K4CaSi2S6 (C2) by HSE06 → magnetic moment 0.00 Bohr magnetons per atom
Cs₃Ni₂Se₄ (P2₁/m, monoclinic) by r2SCAN → volume 33.7 Å^3/atom
CsZnScTe₃ (Cmcm, orthorhombic) by r2SCAN → enthalpy of formation -1.21 eV/atom
AgCuMgSiTe₄ (Pc, monoclinic) by r2SCAN+rVV10 → calculated bandgap 1.01 eV
Zr₅TiMo₁₂O₄₇Se (P1, triclinic) by r2SCAN+rVV10 → magnetic moment 0.00 Bohr magnetons per atom
Sc₁₅Ga₅Sn₄ (Cmcm, orthorhombic) by r2SCAN → enthalpy of formation -0.67 eV/atom
KZr2N2Se2 (R-3m) by r2SCAN → magnetic moment 0.00 Bohr magnetons per atom
Ba₆La₃Cu₆Ta₃O₂₅ (Pmm2, orthorhombic) by r2SCAN → maximum local moment m_max 0.57 Bohr magnetons, volume magnetization μ0M 0.00 T, absolute DOS spin polarization at EF 0.00 %, E(lowest non-FM order) − E(FM) -46 meV per magnetic atom
Pt₄Ga₃I (P4/mmm, tetragonal) by r2SCAN+rVV10 → calculated density 11.53 g/cm^3, E_compound − E_competing phases 309 meV per atom, energy of cohesion 4.68 eV/atom, D(EF) 0.46 per eV per atom
BiNb₂SbO₈ (P2₁, monoclinic) by HSE06 → calculated direct band gap 4.05 eV, calculated band gap with SOC 3.72 eV
SrAl₂Te₄ (I422, tetragonal) by r2SCAN+rVV10 → calculated bandgap 1.85 eV
Ta₂NiOs₃Rh₂ (P4mm, tetragonal) by r2SCAN → enthalpy of formation -0.35 eV/atom
GaZrF7 (Pnma) by HSE06 → calculated direct band gap 8.00 eV
Hf7SnO16 (P1) by r2SCAN → calculated bandgap 4.01 eV
PbTi₇Sn₈F₄₈ (Fm-3m, cubic) by r2SCAN → volume 19.6 Å^3/atom
PdZrTe (P4/nmm, tetragonal) by r2SCAN → enthalpy of formation -0.79 eV/atom